## amorphous TiO$_2$ with 4.1 OH/nm², H2 adsorbed on a full inhibitor layer of 3-hexyne (bound by hexyne + H* → C6H11*; 2.7 per nm²), in-plane cell area 1.46 nm²
r²SCAN+rVV10 results
remark: one patch of a glass that a learned potential made
shortest H–C distance between the molecule and the surface (H in the molecule, C in the surface): 2.87 angstrom
net Bader charge of the adsorbed molecule: -0.01 e